First-principles data

1. initial complex formed between MoO(CH3O)3Cl and CH3OH in the gas phase before protolytic cleavage to MoO(CH3O)4 and HCl, singlet spin state: ωB97X-D3(BJ) H-Cl distance (bond that the reaction forms) 2.48 Å, H-Cl Mayer bond order (bond that the reaction forms) 0.04
2. transition state for conversion of NbCl5 and HBr into NbBrCl4 and HCl by homogeneous vapor-phase protonolysis, on the S = 0 spin surface: ωB97X-D3(BJ) H-Cl distance (forming bond) 1.59 Å, H-Cl Mayer bond order (forming bond) 0.40